hybrid DFT (HSE06) gives CdAs2 (#96) a calculated smallest direct gap of 1.49 eV, a calculated electronic band gap E_g with SOC included of 1.44 eV, a density of 5.26 g/cc and an E_hull (compound itself excluded from the hull) of -42 meV atom⁻¹. In the lab, CdAs2 (tetragonal, I4122) shows a band gap of 1.0 eV and a density of 5.88 g/cm³.

hybrid DFT (HSE06) gives ScOBr (#59) a calculated smallest direct gap of 4.89 eV.